zirconium titanium niobium nitride ZrTi2NbN4 (No. 160), (11-20)-oriented surface, 6.1 Å film
functional: DFT (r2SCAN)
density of states N(E) averaged over approximately EF ± 0.2 eV: 0.503 states/eV per atom

Ti3GeO8 (Pm)
functional: DFT (PBEsol)
cell parameter a: 5.822 Å
b: 3.726 Å
lattice parameter c: 8.830 Å

Ta4Co2N (Fd-3m), neutral C interstitial, 28-atom cell, from the pure elements
functional: DFT (PBE)
ΔEf: -0.07 eV

barium strontium titanium oxide Ba2SrTi3O9 (No. 65)
functional: DFT (LDA)
remark: doubtful: it includes the strain energy of another functional's geometry
heat of formation: -3.48 eV per atom

LaS (Immm)
functional: DFT (PBE)
calculated band gap: 0.00 eV
observed: LaS (Fm-3m): band gap = 0 eV (a metal, no gap)

Zn4Hg5S3Te6 (No. 1)
functional: DFT (PBE)
calculated band gap: 0.00 eV

HfSi5N8 (No. 82), neutral nitrogen vacancy (V_N) (next to 2 Si), 28-atom cell
functional: DFT (PBEsol)
total magnetization of the cell: 0.999 μ_B
highest spin moment of any atom: 0.172 μ_B

ordered Hf0.5Ti0.5O2 (100) (No. 31), 7.8 Å film
functional: DFT (PBE)
electron affinity (EA): 3.46 eV

SrEuSiGe3 (No. 44)
functional: DFT (PBEsol)
density of states N(E) averaged over approximately EF ± 0.4 eV: 1.145 states/eV per atom
spin polarization ratio near the Fermi energy: 73.70 %
highest spin moment of any atom: 6.505 μ_B
E_mix (ref. SrEuGe4 and SrEuSi4, both I-4m2): 5.062 meV/atom

Zn3SeTe2 (11-20) (No. 156), 6.4 Å film
functional: HSE06@PBE
ionisation energy: 5.92 eV

ordered In0.5Al1.5O3 (No. 146)
functional: DFT (PBE)
calculated band gap: 3.54 eV

barium hydride chloride, thin (100)-oriented layer, about 9 Å thick, with Sr for the outermost Ba
functional: LAK
electron affinity (EA): 1.36 eV